Calculations on the reaction Al(C2H5)(Cp)* → Al(Cp)* + C2H5* on Al-terminated Ni2Al3(10-11) with harmonic transition-state theory on RPBE//rev-vdW-DF2 (remark: the barrier may be far too high, as the path may not begin at the reactant's lowest pose) yield a log10 of the backward rate constant in site⁻¹ s⁻¹ at 300 °C and unit coverages of -0.3.
Calculations on the reaction Ir(cod)(Cp)* + O* → Ir(cyclo[CCHCHCHCH])(cod)* + OH* on Ir(100) (cod: 1,5-cyclooctadiene) with harmonic transition-state theory on optB88-vdW//rev-vdW-DF2 (remark: the same calculation in rev-vdW-DF2 missed its lab check on barriers; an adsorbate's ring lies on the surface, and has nearly left its metal) yield a log10 of the backward rate constant in site⁻¹ s⁻¹ at 300 °C and unit coverages of -21.5.
Calculations on the loss of one H atom from adsorbed RuH(PF3)2 to the Al/Ru-terminated RuAl(110) surface, leaving Ru(PF3)2* and H* with harmonic transition-state theory on rev-vdW-DF2 (remark: this method missed its lab check on barriers; a pose with a barely broken bond is lower; the saddle has no imaginary mode on a rigid slab) yield a log10 of the backward rate constant in site⁻¹ s⁻¹ at 300 °C and unit coverages of 9.9.
With harmonic transition-state theory on optB88-vdW//rev-vdW-DF2, we obtain for HCOOH* → HCO* + OH* on CH2CHCHCH2-precovered Ru(0001) (2.0 CH2CHCHCH2/nm²) (1.02 nm² cell) (remark: the same calculation in rev-vdW-DF2 missed its lab check on clean surfaces' barriers; an adsorbed state may be short-lived) a log10 of the backward rate constant in site⁻¹ s⁻¹ at 300 °C and unit coverages of 4.7.
Calculations on the step RuCl2* → RuCl* + Cl* on Si-precovered CsCl-type RuSi(110) (Ru/Si termination, 14.4 Si nm⁻²) (0.97 nm² cell) with harmonic transition-state theory on RPBE//rev-vdW-DF2 (remark: an adsorbed state may be short-lived; the surface itself rearranges; the saddle has no imaginary mode on a rigid slab; a lower path, on which other bonds change too, may exist) yield a log10 of the backward rate constant in site⁻¹ s⁻¹ at 300 °C and unit coverages of 3.8.
Calculations on Si2H6(ads) → SiH3SiH2(ads) + H(ads) on Si-terminated CoSi2(111), SiCl-precovered at 5.4 nm⁻² (1.12 nm² cell) with harmonic transition-state theory on optB88-vdW//rev-vdW-DF2 (remark: the same calculation in rev-vdW-DF2 missed its lab check on clean surfaces' barriers; an adsorbed state may be short-lived) yield a log10 of the backward rate constant in site⁻¹ s⁻¹ at 300 °C and unit coverages of 2.8.
Calculations on the transfer of one chlorine atom from SiHCl3* to the surface, leaving SiHCl2*, on CoSi(100) (Co/Si-terminated, 3.4 preadsorbed CO/nm²) (1.17 nm² cell) with harmonic transition-state theory on r2SCAN+rVV10//rev-vdW-DF2 (remark: the same calculation in rev-vdW-DF2 missed its lab check on clean surfaces' barriers; only an estimate, as no saddle converged; the slab's lower magnetic state isn't used) yield a log10 of the backward rate constant in site⁻¹ s⁻¹ at 300 °C and unit coverages of 5.1 and a common logarithm of the reaction probability per surface collision from the gas phase at 300 °C, layer blocking not included of 0.0.
With harmonic transition-state theory on optB88-vdW//rev-vdW-DF2, we obtain for bond scission in Al(CH3)3* to give Al(CH3)2* and CH3* on Al-terminated Al3Ti(110) with a pre-existing Ti adlayer of 17.9 atoms per nm² (1.4 nm² cell) (remark: the same calculation in rev-vdW-DF2 missed its lab check on clean surfaces' barriers; the surface itself rearranges; the program warned about an electronic state; the layer rearranges into a lower form than its reference; no saddle was found on the path) a log10 of the backward rate constant in site⁻¹ s⁻¹ at 300 °C and unit coverages of 2.7.